Computed values

AsGa2AlN4 (space group P-4m2) (under 9 GPa) was studied in DFT (PBEsol), where its lattice parameter a equals 3.155 Å, its lattice parameter c equals 9.263 Å, its mass density equals 5.356 g/cm3, its mean distance to the closest neighbouring atom equals 1.928 Å, its minimum distance from As to its nearest neighbors equals 2.115 Å and its longest As–X distance (X = first-shell neighbor) equals 2.115 Å.